Compound & Space group & Case & Functional & Remark & Result \\
\hline
Ba$_2$CuN$_2$ & I4/mmm, #139 & neutral vacancy on the copper sublattice (V$_{Cu}$), 25-atom host supercell, chemical potentials taken from the elemental phases & GGA-PBEsol & - & formation energy 2.65 eV \\
Ba$_2$S$_3$Y & P$\bar{3}$m1, #164 & - & r²SCAN & - & theoretical electronic band gap 0.00 eV \\
AlGaSSe & P3m1, #156 & - & PET-OMAD-S+D3(BJ) (machine-learned potential) & - & Hill-averaged shear modulus G$_H$ 20.78 GPa; Young's modulus E in the Hill approximation 53.27 GPa; elastic stiffness coefficient c$_{11}$ 103.6 GPa; elastic stiffness coefficient c$_{12}$ 31.83 GPa; elastic stiffness coefficient c$_{13}$ 18.87 GPa; elastic stiffness coefficient c$_{33}$ 49.04 GPa \\
Ga$_9$Mn$_2$Zn & Cm, #8 & close dopant pair & GGA-PBEsol & - & DOS within ~0.4 eV of E$_F$ 0.623 states/eV per atom; spin polarization around the Fermi energy -19.17 %; total magnetic moment per cell 6.379 μB; largest on-site spin moment 1.789 μB; E$_{int}$ of the pair (< 0 for attraction) -0.002 eV \\
Z phase (CrNNb) & - & - & HSE & doubtful: it includes the strain energy of another functional's geometry & E$_f$ -0.52 eV atom⁻¹ \\
L12 Cu$_3$Pd & Pm$\bar{3}$m, #221 & silver-for-palladium substitution (Ag$_{Pd}$), substitution level 1/8 & r2SCAN+SOC & - & substitutional energy 0.65 eV \\
AgCu$_5$P & P4/mmm, #123 & neutral vacancy on the silver sublattice (V$_{Ag}$), 28-atom host supercell, chemical potentials taken from the elemental phases & GGA-PBEsol & - & formation energy 1.47 eV \\
K2RuBr6 & C2/m & neutral H interstitial, 36-atom cell & LC-ωPBE & - & total magnetic moment per cell 7 μB; largest on-site spin moment 2.497 μB \\
AuPt$_2$ & P$\bar{3}$m1, #164 & (0001) face, thickness t = 7.0 Å & r2SCAN+SOC & - & E$_{surf}$ 1.54 J/m^2 \\
BiLa$_3$NP & P2$_1$/m, #11 & (010) face, thickness t = 6.5 Å & GGA-PBEsol & - & E$_{surf}$ 0.99 J/m^2 \\
Mo$_3$NbW & I4mm, #107 & (100) face, thickness t = 11.1 Å & r²SCAN & - & electron work function 3.91 eV \\
Hf$_3$Mg$_5$ & P4/mmm, #123 & (110) face, thickness t = 11.0 Å & MS0 & doubtful: it includes the strain energy of another functional's geometry & E$_{surf}$ 1.20 J/m^2 \\